wurtzite GaN (P63mc), B on Ga's site next to Be on Ga's site, charge 0, Cs symmetry by HSE06 at r2SCAN's lattice -> mean B–N distance (defect B to 3 N neighbours) 1.634 angstrom, mean Be–N distance (defect Be to 3 N neighbours) 1.704 angstrom